Formula  Symmetry  Case  Theory  Density of states within about 0.4 eV of the Fermi energy [states/eV per atom]
Ti<sub>6</sub>VSb<sub>2</sub>  P-62m  neutral vacant Sb site, 27-atom cell  r²SCAN+D3(BJ)  1.020